Simulation summary

| compound | symmetry | functional | best power factor with holes, as a mean over directions, by a model fitted to full matrix elements [μW/(cm K²)] |
|---|---|---|---|
| monoclinic magnesium cadmium telluride Mg2CdTe3 | Cc | a model fitted to full electron-phonon transport (PBEsol, on bands fitted to HSE06's, with spin-orbit coupling) | 8.3 |